Computed values

Crystal	Case	Theory	Remark	Result
wurtzite AlN with substitutional Be (2.08% of cations) and substitutional O (2.08% of anions)	cell relaxed to zero stress, single Al₄₇BeN₄₇O SQS, all units switched together via the layered hexagonal phase	r2SCAN+rVV10	-	VTS per cation 19.48 Å3; ratio of lattice constants c/a at the transition state 1.299; theoretical bandgap energy (at the transition state) 3.93 eV
wurtzite AlN with Gd on 4.17% of the cation sites	stress-free, one quasi-random Al46Gd2N48 cell, uniform polarization reversal through the layered hexagonal structure	r2SCAN+rVV10	4f levels left out	VTS per cation 20.16 Å3; ratio of lattice constants c/a at the transition state 1.287; theoretical bandgap energy (at the transition state) 3.62 eV
wurtzite Al0.75Sc0.25N with Ca on 12.5% of the cation sites and compensating vacancies on 4.17% of the N sites	stress-free, one quasi-random Al30Sc12Ca6N46 cell, uniform polarization reversal through the layered hexagonal structure	r2SCAN+rVV10	includes an atom's hop to another site	VTS per cation 22.81 Å3; ratio of lattice constants c/a at the transition state 1.265; theoretical bandgap energy (at the transition state) 0.67 eV
polar orthorhombic (Pca21) Hf0.5Zr0.5O2 with Ce on 6.25% of the cation sites	stress-free, one quasi-random Hf15Zr15Ce2O64 cell, uniform polarization reversal through the tetragonal structure	r2SCAN+rVV10	-	VTS per cation 33.99 Å3; theoretical bandgap energy (at the transition state) 2.62 eV
AlN, layered hexagonal, buckling suppressed by constraint, cation-site dopants Mg (16.7%) and Si (16.7%)	zero external stress, random alloy modelled by one Al₃₂Mg₈Si₈N₄₈ SQS	r2SCAN+rVV10	-	cell volume divided by the number of cation sites 19.56 Å3; axial ratio 1.255
polar orthorhombic (Pca21) ZrO2 with Sr on 3.12% of the cation sites and compensating vacancies on 1.56% of the O sites	(111) film at -2% biaxial strain, one quasi-random Zr31SrO63 cell	r2SCAN+rVV10	-	cell volume divided by the number of cation sites 33.37 Å3; mean anion polar displacement (fluorite reference) 0.298 Å; half the trace of the in-plane stress tensor (tensile positive) -7.8 GPa
polar orthorhombic (Pca21) Hf0.5Zr0.5O2 with Gd on 6.25% of the cation sites, Ga on 6.25% of the cation sites and compensating vacancies on 3.12% of the O sites	stress-free, one quasi-random Hf14Zr14Gd2Ga2O62 cell, lowest unconstrained path found for polarization reversal in 32 formula units	r2SCAN+rVV10	4f levels left out	VTS per cation 33.57 Å3; theoretical bandgap energy (at the transition state) 3.90 eV
polar orthorhombic ZrO₂ with Ge substituting for 3.12% of the cations	stress-free, single Zr₃₁GeO₆₄ special quasirandom structure, collective polarization reversal through the Pbcm intermediate with oxygen crossing the cation planes	r2SCAN+rVV10	-	VTS per cation 32.85 Å3; theoretical bandgap energy (at the transition state) 4.10 eV